Simulation summary

Within hybrid DFT (HSE06), Hf-site Au ($\mathrm{Au_{Hf}}$) in monoclinic hafnium dioxide (space group P2$_{1}$/c, monoclinic) (overall spin moment 0 μB when the defect charge is +1, 1 μB when it is 0, metastable arrangement when it is 0) (remark: one charge is never the lowest (negative U)) is found to have a generalized coordinate change ΔQ, charge states +1/0 of 2.25 amu^½ Å and a maximum ionic displacement between the +1 and 0 charge states of 0.25 Å.
Within hybrid DFT (HSE06), Si-site Ta ($\mathrm{Ta_{Si}}$) in 4H-silicon carbide (at the k site of Si, total magnetic moment 0 μ_B for q = +1 and 1 μ_B for q = 0) is found to have a generalized coordinate change ΔQ, charge states +1/0 of 1.65 amu^½ Å and a maximum ionic displacement between the +1 and 0 charge states of 0.11 Å.
The H-Mg pair ($\mathrm{H_{i}}$–$\mathrm{Mg_{Si}}$) in α-quartz silicon dioxide (N↑ − N↓ equivalent to 1 μB at q = -2 and 0 μB at q = -3) was studied in hybrid DFT (HSE06) (remark: one charge is never the lowest (negative U); the pair isn't bound at some charges; an unsure charge correction), where its generalized coordinate change ΔQ, charge states -2/-3 equals 7.33 amu^½ Å and its maximum ionic displacement between the -2 and -3 charge states equals 1.46 Å.
Within DFT (r2SCAN), the vacancy-Si pair ($\mathrm{V_{N}}$–$\mathrm{Si_{Ga}}$) in gallium(III) nitride (GaN) (N↑ − N↓ equivalent to 1 μB at q = +1 and 0 μB at q = 0) (remark: the pair isn't bound at some charges) is found to have a generalized coordinate change ΔQ, charge states +1/0 of 4.62 amu^½ Å and a maximum ionic displacement between the +1 and 0 charge states of 0.31 Å.
C on Si's site next to Zn on Si's site in diamond cubic Si (space group Fd-3m) (net spin 2 μB at charge 0 and 1 μB at charge -1) was studied in hybrid DFT (HSE06) (remark: the spin is unsure), where its generalized coordinate change ΔQ, charge states 0/-1 equals 1.47 amu^½ Å and its maximum ionic displacement between the 0 and -1 charge states equals 0.10 Å.
A silicon–nitrogen divacancy ($\mathrm{V_{Si}}$–$\mathrm{V_{N}}$) in β-silicon nitride (at the N site with 3 Si neighbors (average distance 1.73 Å), spin moment 3 μB in the +2 charge state and 2 μB in the +1 charge state) was studied in DD-r2SCAN (remark: the same atoms are lower as another defect; the spin is unsure), where its generalized coordinate change ΔQ, charge states +2/+1 equals 1.25 amu^½ Å and its maximum ionic displacement between the +2 and +1 charge states equals 0.16 Å.